Computed values

aluminum vacancy near the Al2O3/Al0.25Ga0.75N(0001) interface, 4.1 Å into the Al0.25Ga0.75N from interface 2, the N face, (000-1), of Al0.25Ga0.75N against Al2O3, at a site bonded to 4 N by HSE06 (remark: one site in one model; a metastable level; the defect moves or rebonds away from this site; a broken-symmetry spin state; this method missed its lab check; includes rebonding) -> vertical level above valence band of Al0.25Ga0.75N (charge +2 to +1) 2.81 eV, relaxation energy after the vertical transition (charge +2 to +1) 1.77 eV, mass-weighted displacement ΔQ between the charge states (+2/+1) 11.1 amu^½ Å